Simulation summary

Within LAK on r2SCAN geometries, a Zn atom (neighbours O at 1.86, 1.88 and 2.00 Å; nearest metal In at 2.82 Å; 4.59 Å from the defect) at an O vacancy holding one H (charge 0; as H on metal; the missing O was bonded to 1 In and 2 Ga; nearest metals Ga at 1.7 Å, Ga at 1.7 Å, Zn at 2.9 Å, In at 3.4 Å and Zn at 3.5 Å) in a-InGaZnO4 (cooling rate 270 K/ps) (remark: a learned potential made the glass; this form is never the stable one in HSE06) is found to have a s-projected atomic spin population (PAW sphere) of 0.021 electrons, a np↑ − np↓ within the atomic PAW sphere of 0.045 electrons and a d-projected spin population within the atomic PAW sphere of 0.020 electrons.